Computed values

* cubic In2Y6CO (No. 225): r²SCAN mean imaginary dielectric constant ε₂ due to interband transitions at wavelengths of 800 to 2500 nm 9.2